Computed values

crystal  symmetry  system  method  remark  result
KN$_{2}$O$_{2}$SF$_{5}$  P2$_{1}$/m  P dopant on a S site (PS), site fraction 1/4  r2SCAN+D3(BJ)  -  total spin moment m$_{s}$ of the cell 1 μ_B; highest spin magnetic moment among all atomic sites 0.363 μ_B
ordered MgSe$_{0.5}$Te$_{0.5}$  P3m1  -  PET-MAD-S 1.6 (machine-learned potential)  -  isotropic shear modulus μ (Hill approximation) 13.04 GPa; isotropic Young's modulus in the Voigt–Reuss–Hill (VRH) scheme 35.32 GPa; elastic modulus C$_{11}$ 60.58 GPa; elastic modulus C$_{12}$ 32.67 GPa; elastic modulus C$_{13}$ 27.85 GPa; elastic modulus C$_{33}$ 67.50 GPa
MnAl3  I4/mmm  -  DFT-PBEsol  -  highest spin magnetic moment among all atomic sites 1.828 μ_B
MgSc$_{2}$CSb  P2/m  B dopant on a C site (BC), site fraction 1/6  vdW-DF-C09  doubtful: it includes the strain energy of another functional's geometry  substitution energy 0.7 eV